r2SCAN+rVV10 gives the band of the skeletal bend at Si bonded to C and three O (mixed with the skeletal bend at C bonded to two C and Si; skeletal bend at CH bonded to two C; one mode per cell) at the reacting site after the step O-H* + SiPh(OMe)3 → O-SiPh(OMe)2* + MeOH on α-cristobalite SiO2(101) with 4.9 single silanols per nm² (1.6 nm² cell) (remark: the product may have lower forms) a contrib. of named motion to band of 31 %.
r2SCAN+rVV10 gives the band of the Mo-N stretch of NH2 bonded to Mo (one mode per cell) at the reacting site after the step N-MoF5* + NH3 → N-MoF4(NH2)* + HF (earlier: MoF6 binds at N-H and loses F as HF; one surface proton had also moved) on (0001) face of beta-Si₃N₄ carrying 6.0 NH₂ sites and 6.0 NH sites per nm² (1.5 nm² cell) (remark: the product may have lower forms; less sure, as it couples to atoms that were held) a contrib. of named motion to band of 63 %.
r2SCAN+rVV10 gives the band of the Ge-Si stretch of SiH2 bonded to Cl and Ge (mixed with the motion of the slab's own bonds; one mode per cell) at the reacting site before the step SiH2Cl* → SiH* + HCl(g) (at two bonded surface atoms (Ge-SiH2Cl and Ge-H)) on otherwise hydrogen-terminated Si(110) surface (1.3 nm² cell) (remark: less sure, as it couples to atoms that were held) a contrib. of named motion to band of 74 %.
r2SCAN+rVV10 predicts that the band of the umbrella of CH3 bonded to N (2 modes per cell) at the reacting site after the step SiMe3(NMe2) → SiMe3* + NMe2* on bare α-Al2O3(0001) (1.4 nm² cell) (remark: the product may have lower forms) has a contrib. of named motion to band of 80 %.
r2SCAN+rVV10 gives the band of the bend of OH bonded to two Hf (mixed with the Hf-O stretch of OH bonded to two Hf; the 5th highest in wavenumber of 5 such; one mode per cell) at the reacting site after the step O-HfCl3* + H2O → O-HfCl2(OH)* + HCl (earlier: HfCl4 binds at O-H and loses Cl as HCl) on hydroxylated monoclinic HfO2(-111), with 2.3 terminal OH and 2.3 bridging OH per nm² (1.3 nm² cell) (remark: the product may have lower forms) a contrib. of named motion to band of 65 %.
r2SCAN+rVV10 predicts that the band of the bend of OH bonded to Ge (mixed with the rock of CH3 bonded to N; one mode per cell) at the reacting site after the step O-H* + Hf(NMe2)4 → O-Hf(NMe2)3* + HNMe2 on Ge(100)-(2×1) with coadsorbed OH and H (one pair per dimer, all OH along one edge of the dimer row) (1.3 nm² cell) (remark: the product may have lower forms) has a contrib. of named motion to band of 61 %.